First-principles data

Task: estimate the r2SCAN+D4 result for S1 Sb2 Se2 (space group R$\bar{3}$m, no. 166).
Answer: heat of formation -0.27 eV per atom

Q: What does r2SCAN+U give for K5NaNi5(P2O7)4 (space group P1)?
A: The heat of formation is -2.31 eV per atom.

Task: estimate the r2SCAN result for Cu2 La2 Pd3 (space group Cmcm, no. 63).
Answer: heat of formation -0.58 eV per atom

Task: estimate the r2SCAN result for Au6 Sr2 Zn3 (space group R$\bar{3}$c, no. 167).
Answer: heat of formation -0.59 eV per atom

Task: estimate the r2SCAN result for Mg1 Ni2 Y2 (space group P4/mbm, no. 127).
Answer: heat of formation -0.32 eV per atom

Task: estimate the r2SCAN result for Sc5Pd4Si6 (space group Immm).
Answer: heat of formation -0.99 eV per atom

Q: What does PBEsol give for As1 Ca1 Sc3 Se3 (space group Pm$\bar{3}$m, no. 221)?
A: The heat of formation is -1.69 eV per atom.

Task: estimate the r2SCAN result for In1 Rh2 Si1 (space group Pmmn, no. 59).
Answer: heat of formation -0.69 eV per atom

Task: estimate the r2SCAN result for La2C (space group R-3m).
Answer: heat of formation -0.22 eV per atom

Task: estimate the r2SCAN+rVV10 result for Al1 Cr1 Mg1 S4 (space group Imma, no. 74).
Answer: heat of formation -1.33 eV per atom

Q: What does optB86b-vdW give for Ba1 N2 Zr1 (space group P4/nmm, no. 129)?
A: The heat of formation is -1.50 eV per atom.

Task: estimate the r2SCAN+rVV10 result for Na1 Nd3 Te4 (space group P6$_3$/mmc, no. 194).
Answer: heat of formation -1.62 eV per atom

Task: estimate the HSE06 result for Ba1 O3 Zn2 (space group Cmc2$_1$, no. 36).
Answer: heat of formation -1.91 eV per atom

Task: estimate the r2SCAN result for Mn1 Ni5 (space group Cmmm, no. 65).
Answer: heat of formation -0.13 eV per atom

Task: estimate the r2SCAN result for CrVO4-type indium phosphate (space group Cmcm, no. 63).
Answer: heat of formation -2.25 eV per atom

Q: What does r2SCAN give for ScPt6Sn (space group Fm-3m)?
A: The heat of formation is -0.74 eV per atom.